Computed values

When KTmZrSe4 (P-1) is calculated with r2SCAN+rVV10, the rigidity modulus is 18 GPa and the modulus of elasticity is 45 GPa. We ran r²SCAN on MgPt2 (Fd-3m) and found that its rigidity modulus is 57 GPa and its modulus of elasticity is 154 GPa.